DFT results

| Formula | System | Theory | Remark | Result |
|---|---|---|---|---|
| tetragonal (P42/nmc) Hf0.25Zr0.75O2 with Sr on 3.12% of the cation sites and compensating vacancies on 1.56% of the O sites | stress-free, one quasi-random Zr24Hf7SrO63 cell | DFT (LDA) | the same calculation in r2SCAN+rVV10 missed its lab check | mean static permittivity (at fixed strain) 39.0; lowest principal static permittivity (at fixed strain) 31.5; middle principal static permittivity (at fixed strain) 37.0; highest principal static permittivity (at fixed strain) 48.4 |
| Ge-alloyed polar Pca2₁ ZrO2 with Ge on 6.25% of cation sites | (001) epitaxial film, +2% biaxial strain, alloy modeled by one Zr30Ge2O64 SQS | DFT (LDA) | not checked against measurements | mean static permittivity (at fixed strain) 28.2; static permittivity normal to the film (at fixed strain) 30.5; mean optical permittivity 5.43; static permittivity along the long axis a (at fixed strain) 21.5; static permittivity along b (at fixed strain) 32.7; static permittivity along the polar axis c (at fixed strain) 30.5 |
| monoclinic (P21/c) HfO2 with In on 12.5% of the cation sites and Nb on 12.5% of the cation sites | stress-free, one quasi-random Hf24In4Nb4O64 cell | r²SCAN+rVV10 | - | mean static permittivity (at fixed strain) 19.0; lowest principal static permittivity (at fixed strain) 15.3; middle principal static permittivity (at fixed strain) 20.2; highest principal static permittivity (at fixed strain) 21.5 |
| P21/c HfO2 with 6.25% of the cations replaced by La, charge-balanced by O vacancies at 1.56% site concentration | epitaxially strained to the (001) plane of the polar phase at +1% biaxial strain, in its own lowest-energy orientation, single Hf30La2O63 SQS | DFT (LDA) | not checked against measurements | mean static permittivity (at fixed strain) 18.6; static permittivity normal to the film (at fixed strain, with its long axis along the film's normal and its twofold axis in the film's plane) 15.6; mean optical permittivity 5.00; lowest principal static permittivity (at fixed strain) 15.3; middle principal static permittivity (at fixed strain) 20.0; highest principal static permittivity (at fixed strain) 20.6 |
| P21/c monoclinic HfO2 with 6.25% La and 6.25% Al cation-site substitution and 3.12% compensating O-site vacancies | 0 GPa, Hf28La2Al2O62 quasirandom supercell, single configuration | DFT-r2SCAN | linear only in small fields | mean static permittivity (at fixed strain) 20.1; lowest principal static permittivity (at fixed strain) 17.1; middle principal static permittivity (at fixed strain) 19.3; highest principal static permittivity (at fixed strain) 24.0 |
| erbium-doped tetragonal Hf0.5Zr0.5O2 (space group P42/nmc) with Er on 6.25% of its cation sites and compensating vacancies on 1.56% of its O sites | epitaxially strained to the (001) plane of the polar phase at -2% biaxial strain, in its own lowest-energy orientation, single Hf15Zr15Er2O63 SQS | DFT-r2SCAN | the same calculation in r2SCAN+rVV10 missed its lab check | mean static permittivity (at fixed strain) 40.3; static permittivity normal to the film (at fixed strain, with its fourfold axis in the film's plane) 51.7; lowest principal static permittivity (at fixed strain) 20.4; middle principal static permittivity (at fixed strain) 46.8; highest principal static permittivity (at fixed strain) 53.8 |
| polar orthorhombic (Pca21) ZrO2 with Se on 1.56% of the anion sites | supercell of Zr32O63Se, σij = 0 for all components | DFT-HSE06 | - | mean static permittivity (at fixed strain) 25.7; static permittivity along the long axis a (at fixed strain) 21.9; static permittivity along b (at fixed strain) 27.8; static permittivity along the polar axis c (at fixed strain) 27.4 |
| (Er, Ta) co-doped anatase TiO2 (1 Er_Ti + 1 Ta_Ti in 8 f.u.) | energetically most favorable arrangement found, stress-free cell (P1), referred to ideal anatase axes with a ≤ b, mechanically clamped single-domain response at 0 K | DFT-PBEsol | the same calculation in r2SCAN+rVV10 missed its lab check; the cell is polar, so this may be a frozen ferroelectric's response | mean static permittivity 49.9; static permittivity along a 60.7; static permittivity along b 65.0; static permittivity along c 23.9 |